Computed values

## Li3HfZr2Se6 [#162]
HSE results
E_f: -1.49 eV/atom

## Hf3TaCN3 [#221]
LDA results
E_f: -1.68 eV/atom

## Sr2PdLiN [#123]
HSE results
E_f: -0.50 eV/atom

## Ag2TaPO6 [#2]
GGA-PBEsol results
E_f: -1.82 eV/atom

## Co5Pt [#65]
GGA-PBEsol results
E_f: -0.02 eV/atom

## AgInZrTe3 [#11]
r²SCAN results
E_f: -0.62 eV/atom

## Ag2CuSi [#123]
rev-vdW-DF2 results
remark: doubtful: it includes the strain energy of another functional's geometry
E_f: 0.25 eV/atom

## SrYAgSeTe2 [#63]
r²SCAN+D3(BJ)-ATM results
E_f: -1.55 eV/atom

## LaCu2BiO2Te2 [#99]
LDA results
E_f: -1.37 eV/atom

## ordered NaAl0.5In0.5H4 [#38]
RPA@r²SCAN results
E_f: -0.11 eV/atom

## FrKF2 [#166]
PET-MAD-S 1.6 (machine-learned potential) results
E_f: -2.77 eV/atom

## Nb2S5 [#11]
rVV10 results
E_f: -0.88 eV/atom

## Nb4CuGa [#97]
r²SCAN-L results
E_f: -0.11 eV/atom

## Ti4C3N [Pm-3m]
MS2 results
E_f: -1.19 eV/atom

## In2GaAl3Sb6 [#21]
r²SCAN results
E_f: -0.25 eV/atom

## LaAuOSe [P4/nmm]
r²SCAN results
E_f: -2.06 eV/atom